IrSi (Pnma), O(i) diffusion, in the slowest direction, along [100] by PBEsol + harmonic transition-state theory on rescaled r2SCAN geometries and vibrations (remark: not checked against measurements; one hop wasn't confirmed by a DFT saddle, so a barrier may be higher; most of the impurity would be trapped at vacancies, so a measured diffusivity would be lower) -> log10 diffusivity (m²/s, T = 100 °C) -22.8, log10 diffusivity (m²/s, T = 400 °C) -15.3, log10 diffusivity (m²/s, T = 800 °C) -11.9, diffusion Ea (local Arrhenius slope, 400 °C) 1.24 eV, base-10 logarithm of the Arrhenius prefactor for diffusion in m²/s at 400 °C -6.0
NiSi (Pnma), B migration by the interstitial mechanism, in the fastest direction, along [100] by RPBE + harmonic transition-state theory on rescaled r2SCAN geometries and vibrations (remark: not checked against measurements; a lower path may have been missed; most of the impurity would be trapped at vacancies, so a measured diffusivity would be lower) -> log10 diffusivity (m²/s, T = 100 °C) -16.7, log10 diffusivity (m²/s, T = 400 °C) -11.9, log10 diffusivity (m²/s, T = 800 °C) -9.8, diffusion Ea (local Arrhenius slope, 400 °C) 0.78 eV, base-10 logarithm of the Arrhenius prefactor for diffusion in m²/s at 400 °C -6.1
Ta (Im-3m), F migration by the interstitial mechanism by r2SCAN + harmonic transition-state theory (remark: not checked against measurements) -> log10 diffusivity (m²/s, T = 100 °C) -13.9, log10 diffusivity (m²/s, T = 400 °C) -11.0, log10 diffusivity (m²/s, T = 800 °C) -9.6, diffusion Ea (local Arrhenius slope, 400 °C) 0.50 eV, base-10 logarithm of the Arrhenius prefactor for diffusion in m²/s at 400 °C -7.3
RuO2 (P4_2/mnm), H(i) diffusion, no tunneling, in the slowest direction, within the (001) plane by r2SCAN+rVV10 + harmonic transition-state theory on rescaled r2SCAN geometries and vibrations (remark: not checked against measurements; run without spin, though r2SCAN would give the crystal moments) -> log10 diffusivity (m²/s, T = 100 °C) -23.2, log10 diffusivity (m²/s, T = 400 °C) -15.5, log10 diffusivity (m²/s, T = 800 °C) -12.0, diffusion Ea (local Arrhenius slope, 400 °C) 1.27 eV, base-10 logarithm of the Arrhenius prefactor for diffusion in m²/s at 400 °C -6.0
Ti2N (P4_2/mnm), H(i) diffusion, no tunneling, in the fastest direction, along [001] by r2SCAN + harmonic transition-state theory (remark: not checked against measurements; rough, as the barrier is comparable to kT) -> log10 diffusivity (m²/s, T = 100 °C) -6.9, log10 diffusivity (m²/s, T = 400 °C) -6.6, log10 diffusivity (m²/s, T = 800 °C) -6.4, diffusion Ea (local Arrhenius slope, 400 °C) 0.06 eV, base-10 logarithm of the Arrhenius prefactor for diffusion in m²/s at 400 °C -6.2
TiSi2 (Cmcm), H(i) diffusion, no tunneling, in the slowest direction, along [010] by r2SCAN+rVV10 + harmonic transition-state theory on rescaled r2SCAN geometries and vibrations (remark: not checked against measurements; most of the impurity would be trapped at vacancies, so a measured diffusivity would be lower) -> log10 diffusivity (m²/s, T = 100 °C) -16.1, log10 diffusivity (m²/s, T = 400 °C) -11.2, log10 diffusivity (m²/s, T = 800 °C) -9.0, diffusion Ea (local Arrhenius slope, 400 °C) 0.80 eV, base-10 logarithm of the Arrhenius prefactor for diffusion in m²/s at 400 °C -5.2
Al3Ru2 (I4/mmm), O(i) diffusion, in the slowest direction, along [001] by PBEsol + harmonic transition-state theory on rescaled r2SCAN geometries and vibrations (remark: not checked against measurements) -> log10 diffusivity (m²/s, T = 100 °C) -36.4, log10 diffusivity (m²/s, T = 400 °C) -22.8, log10 diffusivity (m²/s, T = 800 °C) -16.5, diffusion Ea (local Arrhenius slope, 400 °C) 2.25 eV, base-10 logarithm of the Arrhenius prefactor for diffusion in m²/s at 400 °C -5.9
TiB2 (P6/mmm), O(i) diffusion, in the fastest direction, within the (001) plane by RPBE + harmonic transition-state theory on rescaled r2SCAN geometries and vibrations (remark: not checked against measurements; most of the impurity would be trapped at vacancies, so a measured diffusivity would be lower) -> log10 diffusivity (m²/s, T = 100 °C) -16.6, log10 diffusivity (m²/s, T = 400 °C) -12.2, log10 diffusivity (m²/s, T = 800 °C) -10.2, diffusion Ea (local Arrhenius slope, 400 °C) 0.73 eV, base-10 logarithm of the Arrhenius prefactor for diffusion in m²/s at 400 °C -6.7
Ti (P6_3/mmc), C(i) diffusion, in the slowest direction, along [001] by RPBE + harmonic transition-state theory on rescaled r2SCAN geometries and vibrations (remark: the same calculation in r2SCAN missed its lab check on diffusivities) -> log10 diffusivity (m²/s, T = 100 °C) -33.1, log10 diffusivity (m²/s, T = 400 °C) -20.9, log10 diffusivity (m²/s, T = 800 °C) -15.3, diffusion Ea (local Arrhenius slope, 400 °C) 2.02 eV, base-10 logarithm of the Arrhenius prefactor for diffusion in m²/s at 400 °C -5.8
Cu (Fm-3m), S(i) diffusion by RPBE + harmonic transition-state theory on rescaled r2SCAN geometries and vibrations (remark: not checked against measurements; the small cell strains the saddle, raising its energy; most of the impurity would be trapped at vacancies, so a measured diffusivity would be lower) -> log10 diffusivity (m²/s, T = 100 °C) -13.4, log10 diffusivity (m²/s, T = 400 °C) -10.2, log10 diffusivity (m²/s, T = 800 °C) -8.7, diffusion Ea (local Arrhenius slope, 400 °C) 0.54 eV, base-10 logarithm of the Arrhenius prefactor for diffusion in m²/s at 400 °C -6.1
TiSi (Pnma), C migration by the interstitial mechanism, in the fastest direction, along [010] by PBEsol + harmonic transition-state theory on rescaled r2SCAN geometries and vibrations (remark: not checked against measurements; reaching this path from the most stable site may cost more) -> log10 diffusivity (m²/s, T = 100 °C) -27.8, log10 diffusivity (m²/s, T = 400 °C) -18.4, log10 diffusivity (m²/s, T = 800 °C) -14.0, diffusion Ea (local Arrhenius slope, 400 °C) 1.57 eV, base-10 logarithm of the Arrhenius prefactor for diffusion in m²/s at 400 °C -6.7
AlRu (Pm-3m), C(i) diffusion by PBEsol + harmonic transition-state theory on rescaled r2SCAN geometries and vibrations (remark: not checked against measurements) -> log10 diffusivity (m²/s, T = 100 °C) -29.3, log10 diffusivity (m²/s, T = 400 °C) -19.0, log10 diffusivity (m²/s, T = 800 °C) -14.1, diffusion Ea (local Arrhenius slope, 400 °C) 1.72 eV, base-10 logarithm of the Arrhenius prefactor for diffusion in m²/s at 400 °C -6.1